Formula  Space group  System  Method  Result
rhombohedral Pt13Te15  #160  (0001) slab, slab: large  BEEF-vdW, on RPBE's structures  BEEF-vdW adsorption energy of OH 0.81 eV; BEEF-vdW adsorption energy of OOH 3.96 eV; ΔΔE_ads(OH − OOH) calculated with BEEF-vdW -3.15 eV
tetragonal Cu4Be  #123  (001) slab  BEEF-vdW, on RPBE's structures  BEEF-vdW adsorption energy of OH -0.05 eV; ΔE_ads of Cl* (DFT, BEEF-vdW) -1.10 eV; BEEF-vdW adsorption energy of Cl relative to that of OH -1.05 eV